Calculated properties

Crystal & System & Method & Remark & Result \\
\hline
α-cristobalite SiO$_2$(101) surface with 4.9 single silanol groups per nm² & band of the symmetric C-H stretch of CH3 bonded to N (2 modes per cell) at the reacting site after the step O-HfCl3* + Me2NNH2 → O-HfCl2(NHNMe2)* + HCl (earlier: HfCl4 binds at O-H and loses Cl as HCl), 1.6 nm² supercell & rev-vdW-DF2 & not checked against measurements; the product may have lower forms & I$_{IR}$ per cell (E ⊥ surface) 32 km/mol \\
adsorbate-free α-Al$_2$O$_3$(0001) & band of the rock of CH3 bonded to N (the 2nd highest in wavenumber of 4 such; one mode per cell) at the reacting site after the step SiMe2(NMe2)2 → SiMe2(NMe2)* + NMe2*, 1.4 nm² supercell & DFT (PBEsol) & not checked against measurements; other bonds also changed, which the equation doesn't show; the product may have lower forms & I$_{IR}$ per cell (E ⊥ surface) 1.8 km/mol \\
(2×2)-O/Ru(0001), 0.25 ML in hcp hollow sites & band of the Si-O stretch of O bonded to three Ru and Si (mixed with the symmetric Ru-O stretch of O bonded to three Ru and Si; one mode per cell) at the reacting site after the step SiMe3(NMe2) → SiMe3* + NMe2*, 1.0 nm² supercell & DFT (PBEsol) & not checked against measurements; the product may have lower forms & I$_{IR}$ per cell (E ⊥ surface) 44 km/mol \\
a-InGaZnO$_4$ (6.9 OH/nm²) & band of the Ga-O stretch of OH bonded to Ga and Hf (one mode per cell) at the reacting site after the step O-H* + HfCl4 → O-HfCl3* + HCl, 1.2 nm² supercell & DFT (PBEsol) & not checked against measurements; one small patch, and a learned potential made the glass; the product may have lower forms & I$_{IR}$ per cell (E ⊥ surface) 17 km/mol \\
hydroxylated ($\bar{1}$11) surface of monoclinic HfO$_2$ with 2.3 terminal OH/nm² and 2.3 bridging OH/nm² & band of the Ti-Cl stretch of Cl bonded to Ti (mixed with the antisymmetric Hf-O stretch of O bonded to three Hf and Ti; antisymmetric Hf-O stretch of OH bonded to two Hf; one mode per cell) at the reacting site after the step O-H* + TiCl4 → O-TiCl3* + HCl, 1.3 nm² supercell & rev-vdW-DF2 & not checked against measurements; the product may have lower forms; less sure, as it couples to atoms that were held & I$_{IR}$ per cell (E ⊥ surface) 35 km/mol \\
pristine Ir(111) & band of the skeletal bend at N bonded to two C and two Ir (mixed with the skeletal bend at Ir bonded to 9 Ir and N; the 3rd highest in wavenumber of 3 such; one mode per cell) at the reacting site after the step Hf(NMe2)4 → Hf(NMe2)3* + NMe2*, 1.0 nm² supercell & DFT (PBEsol) & not checked against measurements; the product may have lower forms & I$_{IR}$ per cell (E ⊥ surface) 0.0 km/mol \\
otherwise H-terminated Si(110) & band of the bend of GeH bonded to Ge and two Si (2 modes per cell) at the reacting site after the step PH3(g) → PH2* + H* (at two bonded surface atoms (bare Ge and bare Ge)), 1.3 nm² supercell & r2SCAN+rVV10 & not checked against measurements; the product may have lower forms & I$_{IR}$ per cell (E ⊥ surface) 1.2 km/mol \\
β-phase Si$_3$N$_4$ (0001) surface with areal densities of 6.0 NH$_2$/nm² and 6.0 NH/nm² & band of the symmetric N-H stretch of weakly hydrogen-bonded NH2 bonded to Si (7 modes per cell) at the reacting site before the step N-H* + HfI4 → N-HfI3* + HI, 1.5 nm² supercell & r2SCAN+rVV10 & not checked against measurements & I$_{IR}$ per cell (E ⊥ surface) 0.0 km/mol \\
pristine Cu(111) & band of the C-C stretch of CH bonded to two C (mixed with the C-C stretch of CH bonded to two C and Cu; the 2nd highest in wavenumber of 3 such; one mode per cell) at the reacting site after the step aniline → NHPh* + H* (aniline dissociates at a bond to H), 0.9 nm² supercell & rev-vdW-DF2 & not checked against measurements; the product may have lower forms & I$_{IR}$ per cell (E ⊥ surface) 0.1 km/mol \\
($\bar{1}$11)-oriented monoclinic ZrO$_2$ with a bare surface & band of the Hf-O stretch of O bonded to Hf and two Zr (mixed with the skeletal bend at Zr bonded to seven O; one mode per cell) at the reacting site before the step HfCl3* → HfCl2* + Cl* (earlier: HfCl4 dissociates at its bond to Cl), 1.3 nm² supercell & DFT (PBEsol) & not checked against measurements; rough, from few k-points & IR intensity per cell summed over both in-plane directions 370 km/mol \\
H–Ge(111) (one Ge–H bond per surface Ge) & band of the bend of GeH bonded to three Ge (10 modes per cell) at the reacting site before the step Ge-H* + MoO2Cl2 → Ge-MoO2Cl* + HCl, 1.2 nm² supercell & r2SCAN+rVV10 & not checked against measurements & I$_{IR}$ per cell (E ⊥ surface) 0.0 km/mol \\
bare Mo(110) & band of the rock of NH2 bonded to two Mo (mixed with the twist of NH2 bonded to two Mo; 2 modes per cell) at the reacting site after the step N2H4 → NH2* + NH2* (N2H4 dissociates at its N-N bond), 1.1 nm² cell & DFT (PBEsol) & not checked against measurements; the product may have lower forms & I$_{IR}$ per cell (E ⊥ surface) 0.1 km/mol \\